According to transition-state theory on HSE06-D3(BJ)//r2SCAN+rVV10, H2O adsorbed on a full inhibitor layer of acetic acid (bound by AcOH + OH* → C2H3O2* + H2O; 3.4 per nm²) on W native oxide, modeled as a-WO₃ with 4.1 OH/nm² (1.46 nm² supercell, gas pressure 10 Pa) (remark: r2SCAN+rVV10 missed its lab check on layers' densities and losses; one patch of a glass that a learned potential made) has a base-10 logarithm of the equilibrium fractional coverage of the intact adsorbate at 250 °C, without reactions of -4.4.

At the r2SCAN+rVV10//rev-vdW-DF2 level, the reaction AlCpCl* → Al(Cp)* + Cl* on Al-terminated θ-CuAl2(001) (remark: this method puts whole depositions too far uphill) shows an energy of reaction with all species adsorbed separately of 0.19 eV.

According to PBEsol, Si (Fd-3m) (in shear on (111) along [-1-12], other stresses relaxed) (remark: not checked against measurements; in r2SCAN an instability sets in before the peak) has an engineering shear strain γm corresponding to the stress maximum of 22.9 %.

According to HSE06 + one-dimensional multiphonon theory, the point defect Ge(Al) in wurtzite AlN (spin-polarized, total moment 0 μB at charge state +1 and 1 μB at charge state 0) (remark: one charge is never the lowest (negative U); from an extrapolated curve; other routes probably dominate; near or past the s-wave limit, so it only shows fast capture; such values missed their lab check badly, and real capture can be far faster) has a direct non-radiative multiphonon capture cross-section for electrons at room temperature, defect initially in charge state +1 of 1e-14 cm², a direct non-radiative multiphonon capture cross-section for electrons at 150 K, defect initially in charge state +1 of 2.7e-15 cm², a direct non-radiative multiphonon capture cross-section for electrons at 450 K, defect initially in charge state +1 of 2.4e-14 cm², a direct multiphonon electron capture coefficient at room temperature for the defect in charge state +1 of 2.2e-07 cm³/s and an Eσ for electron capture near 300 K, initial charge state q = +1 of 0.06 eV.

At the B3LYP-D4/C-PCM with 12 explicit outer waters level, aqueous [TaO(C6H4NO2)(OH)2(H2O)] (octahedral, singlet, ligand bound by 1 carboxyl O and 1 ring N; ligand, in any protonation state: picolinate) shows a number of H-bonds accepted from outer-shell waters of 6.

At the RPBE//r2SCAN+rVV10 level, the etch step (*Ge)(*GeF)(*Si)SiF → the surface without it + SiF2(g) (SiF2 leaving, with its neighbour's F) on Si0.5Ge0.5(100)-(2×1), with one F on each dimer atom (at a site where one Si atom starts bonded to F at 1.59, Si at 2.36, Ge at 2.39, Ge at 2.47 Å, 1.22 nm² cell) (remark: r2SCAN+rVV10 missed its lab check on desorption; for the first to leave a perfect terrace; one random arrangement of the alloy; other bonds change too) shows a ΔE_rxn (to separated products) of 1.82 eV.

According to r2SCAN on r2SCAN+rVV10 geometries, a Ta atom (in C8H24N4Ta; bonded to 4 N, and to O of the surface) of the adsorbed product of the step Ta(NMe2)5 → Ta(NMe2)4* + NMe2* on bare a-InGaZnO₄ (θ = 0.86 nm⁻²) (remark: one small patch, and a learned potential made the glass; the product may have lower forms) has an atoms-in-molecules (AIM) charge on Ta in the ground state of 2.61 e, a Bader charge on core-ionised Ta, counting the hole's positive charge of 2.35 e and a change in adsorbate Bader electron population from the ground state to the core-hole state (overestimates electron transfer) of 0.33.

At the optB88-vdW//rev-vdW-DF2 level, cyclo-CH₂CH₂CH₂CH₂CHCH adsorbed on Ru(101̄5) (remark: the same calculation in rev-vdW-DF2 missed its lab check on binding energies) shows a ΔG of adsorption at 200 °C and a pressure of 10 Pa, harmonic adsorbate model of -0.64 eV, a ΔG of adsorption at 300 °C and a pressure of 10 Pa, harmonic adsorbate model of -0.37 eV and a ΔG of adsorption at 400 °C and a pressure of 10 Pa, harmonic adsorbate model of -0.12 eV.

At the r2SCAN+rVV10 level, the reaction Si-O + NH3 → Si-NH2 + H-O of one molecule with one Si-O bond in Al₂SiO₅ in the amorphous state (at one 1.6 Å bond picked for a low product, with the attacked Si bonded to 4 O, and the leaving O to 1 Si and 1 Al at an angle of 156° to the bond, with the molecule beside it, before it reacts) (remark: a learned potential made the glass; other bonds change too) shows a Bader atomic charge Q of the attacked silicon centre of 3.24 e, a Bader charge on the leaving O atom of -1.63 e, a partial charge (Bader) on the molecule's N of -1.34 e and a net atomic charge of the transferred H from Bader analysis of 0.46 e.

According to transition-state theory on r2SCAN+rVV10, the etch step *WF3 + *F → WF4(g) (the W is an adatom, and takes F from the terrace) on W(110) with 0.9 F per nm² on its terrace (1.13 nm² cell) (remark: not checked against measurements; the products lie above the transition state) has a log10 of the rate coefficient for barrier crossing in s⁻¹ at 25 °C of -4.9, a log10 of the rate coefficient for barrier crossing in s⁻¹ at 250 °C of 2.8 and a log10 of the rate coefficient for barrier crossing in s⁻¹ at 600 °C of 6.9.

According to PBE0-D3(BJ) on a saddle from the learned potential OrbMol-v2, the insertion channel of the gas-phase SiH₂ + MoO₂I₂ reaction leading to MoO₂(SiH₂I)I (remark: not checked against measurements; DFT didn't confirm this saddle) has a TS electronic energy relative to the isolated reactants (singlet surface, step 2 of 2) of -201.5 kJ/mol.

At the harmonic transition-state theory on optB88-vdW//rev-vdW-DF2 level, the dissociation of Ni(cyclo[C(CHCH₃)CHCHCHCH])* into Ni* and cyclo[C(CHCH₃)CHCHCHCH]* on the Si-terminated NiSi₂(111) surface (remark: the same calculation in rev-vdW-DF2 missed its lab check on barriers; a bond is so stretched that an adsorbate may be little more than its pieces) shows a log10 of the rate constant of the forward reaction in s⁻¹ at 200 °C of 11.7, a log10 of the rate constant of the forward reaction in s⁻¹ at 300 °C of 11.8 and a log10 of the rate constant of the forward reaction in s⁻¹ at 400 °C of 11.9.

According to r2SCAN+rVV10, the etch step (*N)2(*NH)SiF + H2(g) → (*N)2SiHF···*NH2 (H2 adding across the Si-N back bond (to *NH)) on β-Si3N4(0001) with 6.0 NH2 and 6.0 NH per nm² (1.50 nm² cell) has a QTAIM charge of the reacting Si atom in the transition state of 3.22 e and a QTAIM charge of the reacting N atom in the transition state of -1.88 e.

According to ωB97M-V//ωB97X-D3(BJ), Cl loss from PHCl⁺ to give PH⁺ in the gas phase (remark: not checked against measurements) has a fragmentation energy at 0 K of 4.41 eV.

At the optB88-vdW on rev-vdW-DF2 geometries level, an ordered monolayer of the alcohol C12H26O (R-OH → RO* + ½ H2, R = dodecyl) on Mo(110) (clean surface) (molecular coverage 3.58 nm⁻², 1 per periodic cell) (remark: not checked against measurements) shows a grafting energy per molecule from the vapour onto the ungrafted surface (favourable when negative) of -3.10 eV.

According to HSE06 on r2SCAN geometries, a Zn atom (bonded to 4 O; to 5 O without the defect; 2.42 Å from the defect) at an O vacancy holding one H (charge -1; as H on metal; the missing O was bonded to 1 In and 3 Zn; nearest metals Zn at 2.0 Å, Zn at 2.1 Å, Zn at 2.4 Å, In at 2.5 Å and Zn at 3.1 Å) in amorphous In-Zn oxide (In:Zn = 1:3) (remark: such values missed their lab check; a learned potential made the glass; it may ionize in a larger cell; metals trap two of the electrons, and in HSE06 such forms are almost never as stable as charge +1; includes a lasting rearrangement of the glass; the sign means little, as η is near 1) has a nuclear quadrupole coupling constant C_Q of ⁶⁷Zn of 24.9 MHz.